Simulation summary

Q: What does LDA give for ZrTiSi4(010) (space group Amm2, no. 38) (3.6 Å thick)?
A: The density of states within about 0.2 eV of the Fermi level is 1.005 states/eV per atom.